Formula & Symmetry & Method & Atomic volume [Å^3/atom] \\
\hline
potassium hexafluorotantalate (KTaF$_6$) & Fm$\bar{3}$m, No. 225 & SCAN & 23 \\
Sr2Ir2AlSi & P4mm & DFT (LDA) & 22 \\